* rhombohedral NaAl11O17 (sodium aluminum oxide) (R3m): DFT (r2SCAN) E_form -3.22 eV per atom
* TaCrMn (Imma): DFT (r2SCAN) E_form 0.00 eV per atom
* monoclinic Sc3Rh7As4 (scandium rhodium arsenide) (C2/m): DFT (r2SCAN) E_form -0.93 eV per atom
* cubic Cs2GeVF6 (Fm-3m): r2SCAN+U E_form -2.74 eV per atom
* rhombohedral Sr2Ni2Cu intermetallic (R-3m): r2SCAN+rVV10 E_form 0.00 eV per atom
* triclinic C14H17FO4 (P-1): r2SCAN+rVV10 E_form -0.36 eV per atom
* Ag2PbRuCl8 (P-1): r2SCAN+rVV10 E_form -0.89 eV per atom
* V3Mo7 (C2/m): DFT (r2SCAN) E_form -0.11 eV per atom
* tetragonal Rb3Sb2OCl10 (I4/mmm): r2SCAN+rVV10 E_form -1.56 eV per atom
* Ti2CrPtN (P4/mmm): DFT (r2SCAN) E_form -1.12 eV per atom
* LiSiSe2 (P-1): DFT (r2SCAN) E_form -0.86 eV per atom
* monoclinic Rb2Pr2PaSe6 (rubidium praseodymium protactinium selenide) (C2/m): r2SCAN+rVV10 E_form -1.90 eV per atom
* rhombohedral In12Sn6Bi intermetallic (R-3m): DFT (r2SCAN) E_form 0.07 eV per atom
* orthorhombic La2CrSbO7 (Imma): r2SCAN+U E_form -2.88 eV per atom
* trigonal CsBiBeCl6 (cesium bismuth beryllium chloride) (P3): r2SCAN+rVV10 E_form -1.61 eV per atom
* monoclinic La5YAs6 (lanthanum yttrium arsenide) (C2/m): r2SCAN+rVV10 E_form -1.82 eV per atom
* K5Np3O12 (P-62m): r2SCAN+U E_form -2.59 eV per atom
* triclinic Nb12MoO33 (niobium molybdenum oxide) (P1): DFT (r2SCAN) E_form -2.83 eV per atom
* rhombohedral CaFe2O(BO3)2 (R32): r2SCAN+U E_form -2.40 eV per atom
* monoclinic HfTi2Au6 intermetallic (C2/m): DFT (r2SCAN) E_form -0.44 eV per atom
* orthorhombic Zr4C2P (Cmcm): DFT (r2SCAN) E_form -1.10 eV per atom
* monoclinic Y6In3Al intermetallic (P21/m): DFT (r2SCAN) E_form -0.46 eV per atom
* trigonal Sr3MgV2O9 (strontium magnesium vanadium oxide) (P-3m1): DFT (r2SCAN) E_form -3.01 eV per atom
* orthorhombic Nb5Ir7 intermetallic (Pmm2): DFT (r2SCAN) E_form -0.53 eV per atom
* C18H14N4OS (P21): r2SCAN+rVV10 E_form -0.03 eV per atom
* monoclinic La3Zn4In7 intermetallic (C2/m): DFT (r2SCAN) E_form -0.49 eV per atom
* orthorhombic Y5Ni6 intermetallic (Cmmm): DFT (r2SCAN) E_form -0.37 eV per atom
* tetragonal Sc5Mg2Co2Pd intermetallic (P4/mbm): DFT (r2SCAN) E_form -0.27 eV per atom
* monoclinic Ca2Zn2Ge (calcium zinc germanide) (C2/m): DFT (r2SCAN) E_form -0.46 eV per atom
* tetragonal YMn2B2 (yttrium manganese boride) (I4/mmm): DFT (r2SCAN) E_form -0.38 eV per atom
* tetragonal Pd5AlP (palladium aluminum phosphide) (P4/mmm): DFT (r2SCAN) E_form -0.68 eV per atom
* tetragonal La2Rh3AuGe4 (lanthanum rhodium gold germanide) (P-4m2): DFT (r2SCAN) E_form -0.84 eV per atom